initially adsorbate-free 4H-SiC(11-20) bearing 11.2 adsorbed HF per nm², surface unit cell of 1.07 nm² by r²SCAN+rVV10 (remark: a rebuilt layer, which a real surface needn't reach; from a provisional projection) -> average ICOHP per intact C–Si backbond prior to modification, for raised surface C coordinated to 2 added H -9.20 eV, ICOHP on the modified surface averaged over the intact backbonds to Si neighbors of a raised surface C bearing 2 added H -7.70 eV
Cl-adsorbed Si(111) (θ = 5.2 Cl/nm², clean starting surface: 2×2 with adatoms and rest atoms), surface unit cell of 1.53 nm² by r²SCAN+rVV10 (remark: a rebuilt layer, which a real surface needn't reach; from a provisional projection) -> initial mean ICOHP of intact Si–Si backbonds, surface Si later bonded to 1 added Cl -5.12 eV, mean ICOHP of the intact Si–Si back bonds after modification, for surface Si bonded to 1 added Cl -5.39 eV
initially bare NiSi(010), in the setting Pnma, whose b is the shortest axis, after adsorbing 28.3 F per nm², 1.13 nm² cell by r²SCAN+rVV10 (remark: a rebuilt layer, which a real surface needn't reach; from a provisional projection; the starting surface has a lower form) -> average Ni-Si back-bond ICOHP before surface modification (bonds that stay intact, surface Ni that receives 2 added F) -2.03 eV, mean ICOHP per intact Ni–Si back bond in the modified surface, surface Ni carrying 2 added F -2.41 eV
initially bare CoSi2(111), ending in a Si-Co-Si trilayer, after adsorbing 12.8 Cl per nm², 1.10 nm² cell by r²SCAN+rVV10 (remark: a rebuilt layer, which a real surface needn't reach; from a provisional projection) -> average Co-Si back-bond ICOHP before surface modification (bonds that stay intact, surface Co that receives 1 added Cl) -1.99 eV, mean ICOHP per intact Co–Si back bond in the modified surface, surface Co carrying 1 added Cl -1.89 eV
reconstructed clean C54-TiSi2(001) after adsorption of 7.7 S per nm², surface unit cell of 1.57 nm² by r²SCAN+rVV10 (remark: a rebuilt layer, which a real surface needn't reach; from a provisional projection) -> average ICOHP per intact Ti–Si backbond prior to modification, for raised surface Ti coordinated to 5 added S -2.27 eV, ICOHP on the modified surface averaged over the intact backbonds to Si neighbors of a raised surface Ti bearing 5 added S -1.02 eV